Calculations on tetragonal YSbOSe2 (P4/nmm) with r2SCAN+rVV10 yield an energy per unit area required to peel a layer from the bulk of 29.3 meV Å⁻², an E_exf per atom of 46 meV/atom, a monolayer work function of 4.52 eV, a monolayer thickness excluding van der Waals radii of 11.22 angstrom and a monolayer strain on release from the crystal of -0.2 %.
Calculations on monoclinic GdRhBr6 (C2) with r2SCAN+rVV10 yield an energy per unit area required to peel a layer from the bulk of 12.6 meV Å⁻², an E_exf per atom of 61 meV/atom, an ionisation energy of the monolayer of 6.98 eV and an E_vac − E_CBM (monolayer) of 4.85 eV.